compound, symmetry, method, result
Sr₂NiRuO₆, "I4/m, tetragonal", r2SCAN+U, Drude plasma frequency 1.61 eV; root mean square (RMS) electron velocity on the Fermi surface 1.56 ×10⁵ m/s; ρ·λ 31.2 ×10⁻¹⁶ Ω m²; minimum plasma energy ħω_p 1.60 eV; highest plasma frequency ωp in any direction 1.62 eV; resistivity × MFP along the best axis 30.1 ×10⁻¹⁶ Ω m²
ordered NbW₁.₅Mo₀.₅, "Imma, orthorhombic", r2SCAN meta-GGA, density of states at the Fermi level 0.44 per eV per atom